Within r²SCAN + Landauer transport, the Σ19 (116)[1-10] symmetric tilt grain boundary in CsCl-type RhAl (remark: this method missed its lab check on pure metals' clean boundaries; may not be converged) is found to have a resistance–area product (RA) of 2.36 fΩ m², a mean electron reflectivity of 52.1 % and a conductance per area from the Landauer formula of 0.2203 ×10¹⁵ S/m². Within r²SCAN+rVV10, the reaction O-[C5H13O2Si]* + Hf(NMe2)4 → O-Hf(NMe2)3* + [C5H13O2Si]NMe2 (Hf(NMe2)4 = tetrakis(dimethylamido)hafnium) at a full inhibitor layer of trimethoxy(propyl)silane (bound by Si(nPr)(OMe)3 + H* → SiC5H13O2* + CH4O; 2.8 per nm²) on amorphous SiO2 with 4.1 OH per nm² (1.45 nm² cell) (remark: one patch of a glass that a learned potential made; the slab has a lower form) is found to have a transition-state Si–N distance (reacting atoms) of 1.81 angstrom, a transition-state Hf–O distance (reacting atoms) of 2.54 angstrom, a transition-state Si–O distance (reacting atoms) of 2.18 angstrom and a transition-state Hf–N distance (reacting atoms) of 2.43 angstrom. Within harmonic transition-state theory on r²SCAN+rVV10//rev-vdW-DF2, CHCHC(O)CHCCHC* dissociation to CCHC(O)CHCCHC* + H* at the (0001) surface of ruthenium (remark: the same calculation in rev-vdW-DF2 missed its lab check on barriers) is found to have a 200 °C forward rate constant, log10(k/s⁻¹) of 11.4, a 300 °C forward rate constant, log10(k/s⁻¹) of 11.8, a 400 °C forward rate constant, log10(k/s⁻¹) of 12.0 and a log10 kb (s⁻¹ per site, unit coverages) at 300 °C of 7.5. Within ωB97M-V//ωB97X-D3(BJ), the gas-phase reaction FCN⁻ → CN⁻ + F (parent molecule: cyanogen fluoride) (remark: not checked against measurements) is found to have a ΔE of dissociation at 0 K of 1.69 eV. surface decomposition of CO2* to CO* + O* on the Si termination of TaSi2(10-12) was studied in rev-vdW-DF2 (remark: this method missed its lab check), where its transition-state energy relative to the gas-phase reactant equals -0.16 eV. Within binary-encounter-Bethe (BEB) theory on Hartree-Fock orbitals with an ωB97M-V threshold, gaseous GeFBr3 (name: tribromofluorogermane) (remark: not checked against measurements) is found to have a total ionisation cross section σ_ion for 100 eV electrons of 13.6 Å², a total ionisation cross section σ_ion for 200 eV electrons of 10.5 Å², a total ionisation cross section σ_ion for 500 eV electrons of 6.07 Å² and a total ionisation cross section σ_ion for 1000 eV electrons of 3.65 Å². Within r²SCAN+rVV10, a shorted capacitor of tetragonal (P4mm) PbTiO3 (001) between Rh(001) electrodes (17 cation planes thick, ending in PbO, fcc Rh strained to fit the film, abrupt single-domain model) (remark: not checked against measurements) is found to have a minor principal strain imposed on the electrode to fit the film (positive in tension) of 2.2 % and a max. principal electrode strain for lattice matching to the film (tensile > 0) of 2.2 %. An In atom (bonded to 6 O; to 5 O without the defect; 2.82 Å from the defect) at interstitial H (charge -1; as a hydroxyl; nearest metals In at 2.6 Å, In at 2.8 Å, In at 2.8 Å, In at 2.9 Å and Ga at 3.0 Å) in amorphous ternary oxide containing indium and gallium in a mole ratio of 3 to 1 was studied in LAK on r²SCAN geometries (remark: such values missed their lab check, which had only other elements; a learned potential made the glass; the structure isn't a minimum in HSE06; it may ionize in a larger cell; metals trap two of the electrons, and in HSE06 such forms are almost never as stable as charge +1; includes a lasting rearrangement of the glass), where its ¹¹⁵In nuclear quadrupole coupling constant (C_Q) equals -52 MHz. Within transition-state theory on ωB97M-V//r²SCAN+rVV10, Mo(CO)6 adsorbed on β-Si3N4(0001) with 6.0 OH/nm² and 6.0 NH/nm² (A = 1.50 nm², P = 10 Pa) (remark: not checked against measurements; the slab has a lower form) is found to have a common logarithm of the fraction of sites occupied by the intact molecule at equilibrium at 250 °C, disregarding reactions of -7.3. The (N_O + V_O) complex in cassiterite (SnO2) (charge +2, spin 1/2, about C2v symmetry, nucleus: N with 3 Sn at 2.07 to 2.25 Å, part of the defect and with the most spin) was studied in r²SCAN on HSE06 geometries, where its ¹⁴N NQCC equals 3.27 MHz and its local spin population from Voronoi analysis equals 0.920 electrons. A surface N atom (bonded to 4 Al; 2.2 Å below the surface's top heavy atom; one of 7 alike) of AlN(0001), with three F for every four top Al atoms was studied in r²SCAN on r²SCAN+rVV10 geometries (remark: the slab has an unscreened polarization field), where its Bader charge on N in the ground state equals -2.36 e, its final-state partial charge on N from Bader analysis, including the charge of the core hole equals -1.75 e and its spread of the N 1s initial-state shifts across like atoms (highest minus lowest) equals 0.20 eV. Within r²SCAN+rVV10, butylphosphonic acid adsorbed on Cu2O(100) slab with 5.6 bridge-bonded OH per nm² (native Cu oxide model) (1.43 nm² supercell) (remark: not checked against measurements) is found to have an adsorption energy for molecular (undissociated) adsorption, negative if favorable of -1.66 eV. Within DFT-PBEsol, SrTiO3 with the perovskite structure (pseudomorphic (001) layer, equibiaxial strain -2%, crystal symmetry I4cm, pseudocubic axis convention a ≤ b) (remark: not checked against measurements) is found to have a lattice constant a of 3.815 angstrom, a b lattice parameter of 3.815 angstrom, a unit-cell dimension c of 3.981 angstrom, a formula-unit volume of 57.94 Å^3 and a mean octahedron–anion–octahedron bond angle of 169.0 degrees. The cubic stacking inclusion, four layers thick, on (0001) in BN [P6_3mc, No. 186] (upper and lower faces combined) was studied in HSE06 on r²SCAN geometries, where its change in electron potential energy across the fault in the direction of the cation face equals -0.175 eV. Pca2₁ Hf0.5Zr0.5O2 with 12.5% Ce on the cation sites ((001) epitaxial film, -2% biaxial strain, alloy modeled by one Hf14Zr14Ce4O64 SQS) was studied in r²SCAN+rVV10, where its Q_Bader(Ce), mean equals 2.41 e, its Q_Bader(Hf), mean equals 2.72 e, its Q_Bader(Zr), mean equals 2.68 e and its Q_Bader(O), mean equals -1.33 e. Within DFT-r2SCAN, an O atom (bonded to 1 Ga and 2 Zn; 3.68 Å from the defect) at an O vacancy (charge +2; the missing O was bonded to 1 Ga and 2 Zn; nearest metals Ga at 1.8 Å, Zn at 2.1 Å, Zn at 2.2 Å, Ga at 3.2 Å and Zn at 3.5 Å) in amorphous ternary oxide containing gallium and zinc in a mole ratio of 1 to 1 (remark: such values missed their lab check; a learned potential made the glass) is found to have a ¹⁷O quadrupolar coupling constant C_Q of 4.29 MHz and an EFG tensor asymmetry of 0.33. The reaction AsH3(g) + Cl* → AsH2* + HCl(g) (exchange with a surface group; the two bonds swap partners) at a surface Si atom on chlorine-terminated Si(110) surface (1.25 nm² supercell) was studied in transition-state theory on rev-vdW-DF2//r²SCAN+rVV10 (remark: not checked against measurements; includes the strain of a crowded layer), where its base-10 logarithm of the forward reaction rate (s⁻¹ per vacant site) for the gaseous reactant at 1 Torr and 400 °C equals -20.8, its base-10 logarithm of the forward reaction rate (s⁻¹ per vacant site) for the gaseous reactant at 1 Torr and 600 °C equals -15.6, its base-10 logarithm of the forward reaction rate (s⁻¹ per vacant site) for the gaseous reactant at 1 Torr and 800 °C equals -12.3 and its base-10 logarithm of the forward reaction rate (s⁻¹ per vacant site) for the gaseous reactant at 1 Torr and 1000 °C equals -10.0. Within r²SCAN+rVV10, tetrakis(dimethylamido)molybdenum adsorbed on amorphous TiO2 with 4.1×10¹⁴ OH/cm² (1.46 nm² supercell) (remark: not checked against measurements; an electron probably moves on adsorption; one patch of a glass that a learned potential made) is found to have an adsorption energy for molecular (undissociated) adsorption, negative if favorable of -2.56 eV. Within r²SCAN+rVV10, the reaction Mo(CO)6 → Mo(CO)5* + CO* at a full inhibitor layer of butanethiol (bound by BuSH → C4H9S* + ½ H2; 5.9 per nm²) on clean Mo(110) (1.54 nm² supercell) (remark: not checked against measurements; a higher saddle may lie on the way; the inhibitors move aside, over an unknown barrier; the top may be a constrained point on the way into the layer) is found to have a ΔETS (vs. separated reactants) of 1.32 eV and a change in transition-state energy due to the inhibitor (inhibited − uninhibited, most favorable site on each) of 6.63 eV. H interstitial in amorphous In2O3 was studied in HISS (remark: a learned potential made the glass; leaves out levels buried in the valence band), where its σ of the occupied KS level of H over sites, charge -1 equals 0.17 eV. Within r²SCAN+rVV10//rev-vdW-DF2, the loss of one H atom from adsorbed PH3 to the Al/Ir-terminated IrAl(110) surface, leaving PH2* and H* (remark: the same calculation in rev-vdW-DF2 missed its lab check) is found to have an ETS − EIS, with the adsorbed reactant as initial state of 0.31 eV and a transition-state energy relative to the gas-phase reactant of -1.77 eV. the reactant complex of the gas-phase reaction HfCpCl3 + cyclo[NHSiH2NHSiH2] → Hf(NHSiH2NHSiH2(cyclo[CHCHCHCHCH]))Cl3 (singlet; second reactant: a molecular model of a silazane ring of two Si; surface modeled: silicon nitride) was studied in ωB97X-D3(BJ), where its Si–C distance (bond formed in the reaction) equals 3.48 angstrom and its Mayer bond order of the Si–C bond formed in the reaction equals 0.00. An In atom (bonded to 6 O; 3.62 Å from the defect) at interstitial H (charge -1; as a hydroxyl; nearest metals In at 2.6 Å, Ga at 2.7 Å, In at 2.7 Å, In at 3.1 Å and Zn at 3.2 Å) in amorphous InGaZnO_x (In/Ga/Zn molar ratio 10/1/1) was studied in LAK on r²SCAN geometries (remark: such values missed their lab check, which had only other elements; a learned potential made the glass; metals trap two of the electrons, and in HSE06 such forms are almost never as stable as charge +1; includes a lasting rearrangement of the glass), where its ¹¹⁵In nuclear quadrupole coupling constant (C_Q) equals -98 MHz. gaseous CH2FCF2 (name: 1,1,2-trifluoroethyl radical) was studied in CCSD(T)//ωB97X-D3(BJ) (remark: not checked against measurements), where its vertical IE equals 9.81 eV, its VEA equals 0.30 eV, its adiabatic electron affinity (anion is a weakly bound complex of fragments) equals 2.26 eV and its E(neutral) − E(anion) at the optimised anion geometry (weakly bound fragments) equals 4.44 eV. rutile TiO2 with 2 Al for Ti and 1 O vacancy in 16 formula units (lowest arrangement found, (101) film strained 50% of the way to the lattice of MoO2, space group P1, the ideal rutile cell's axes, single domain at 0 K and fixed strain) was studied in DFT (LDA) (remark: the same calculation in r2SCAN+rVV10 missed its lab check; the rutile cell can't hold a distortion that may lower it; for one orientation of the dopants; seems to include a switch that may be irreversible; the cell is polar, so this may be a frozen ferroelectric's response; r2SCAN+rVV10 missed a lab check of how strain shifts anatase's soft mode; undoped rutile TiO2 comes out much too soft), where its induced OOP polarization at 1 MV/cm (dielectrically softer sense) equals 26.22 μC/cm² and its ESD (1 MV/cm, field normal to film, softer sense) equals 4.95 J/cm³. An O atom (neighbours Ga at 1.81 Å (which has 4 O), Ga at 1.87 Å (3 O), In at 2.24 Å (5 O); 2.45 Å from the defect) at an O vacancy holding one H (charge +1; as H on metal; the missing O was bonded to 2 In and 1 Ga; nearest metals Ga at 1.7 Å, In at 2.1 Å, In at 3.3 Å, In at 3.5 Å and Ga at 3.6 Å) in amorphous InGaZnO_x (In/Ga/Zn molar ratio 2/3/1) was studied in r²SCAN ΔSCF (remark: not checked against measurements; a learned potential made the glass; without the cell's charged background, about 0.2 eV higher per unit of positive charge), where its O 1s core-level binding energy shift relative to the O average in the defect-free film equals 0.40 eV. the asymmetric 33.6° grain boundary (-2 -13 5)/(-3 -3 2) (Σ33) in fcc Au was studied in DFT-PBEsol (remark: not checked against measurements), where its grain boundary energy (γgb) equals 0.6 J m⁻². F on C's site in 3C-SiC [F-43m] (charge +3, no free-carrier scattering, 1e20 defects/cm³) was studied in r²SCAN + T-matrix and Boltzmann transport (remark: this method missed its lab check on dopants that give free carriers; rough, as a distortion around the defect is nearly unstable), where its average phonon-defect scattering rate at 2 THz due to the mass difference only equals 0.0041 ns⁻¹, its average phonon-defect scattering rate at 3 THz due to the mass difference only equals 0.022 ns⁻¹, its average phonon-defect scattering rate at 4 THz due to the mass difference only equals 0.075 ns⁻¹, its average phonon-defect scattering rate at 6 THz due to the mass difference only equals 0.48 ns⁻¹, its average phonon-defect scattering rate at 8 THz due to the mass difference only equals 2.3 ns⁻¹ and its average phonon-defect scattering rate at 12 THz due to the mass difference only equals 2.6 ns⁻¹. Within TASK on r²SCAN geometries, GaAs (F-43m) with O replacing 1.56% of the As atoms (3.4×10²⁰ cm⁻³) (periodic charge-neutral doping, pristine r2SCAN lattice constants, SOC not included) (remark: not checked against measurements) is found to have a calculated average in-gap impurity band energy relative to the VBM of 1.19 eV, a calculated in-gap impurity band minimum (energy above the VBM) of 0.61 eV, a calculated maximum energy of the in-gap impurity band (IB), referenced to Ev of 1.34 eV, an occupancy of the in-gap impurity band of 50 %, an O-projected weight of the in-gap impurity band of 8 % and a contribution of the atoms neighboring O to the in-gap impurity band of 34 %. The reaction Hf(OiPr)4 → C12H27HfO4* + H* (by C-H scission; Hf(OiPr)4 = tetraisopropoxohafnium) on clean W(110) (1.48 nm² supercell) was studied in r²SCAN+rVV10, where its Bader partial charge on the reacting W atom in the transition-state structure equals 0.26 e, its Bader partial charge on the reacting C atom in the transition-state structure equals -0.25 e and its Bader partial charge on the reacting H atom in the transition-state structure equals -0.14 e. Within DFT-HSE06, substitutional tungsten (W_Ga) with additional hydrogen near the a-Al2O3/a-InGa3Zn2O8 heterointerface (depth in a-InGa3Zn2O8 = 0.6 Å, relative to interface 1) (remark: one site in one model; one charge is only metastable; the passivant doesn't stay bonded at the defect; includes a wider rearrangement of the stack; an unsure charge correction; this method missed its lab check) is found to have a +4/+3 trap level above the valence band edge of amorphous InGa3Zn2O8 of 5.38 eV. amorphous indium gallium zinc oxide (In:Ga:Zn = 5:1:3 in atomic ratio) with interstitial oxygen (charge 0, as a peroxide ion, with O bonded to In at 2.15 Å, In at 2.15 Å, Ga at 2.33 Å, and O bonded to Ga at 1.91 Å, In at 2.51 Å) was studied in DFT-r2SCAN (remark: a learned potential made the glass), where its O–O bond length equals 1.492 angstrom, its highest defect-mode frequency in the harmonic, fixed-host approximation equals 870 cm-1 and its Bader charge averaged over those O atoms equals -0.71 e.